Computed values

Compound, Space group, Method, Result
C54-TiSi₂, -, r2SCAN, logarithmic mean energy of the phonons that couple in r2SCAN 30.9 meV; product of λ and the phonons' mean square energy in r2SCAN 350 meV²
orthorhombic Sc₂Co₃Ge₅, "Cmc2₁, no. 36", r2SCAN, logarithmic mean energy of the phonons that couple in r2SCAN 15.9 meV; London penetration depth without defects in r2SCAN 76 nm; coherence length without defects in r2SCAN 641 nm; product of λ and the phonons' mean square energy in r2SCAN 164 meV²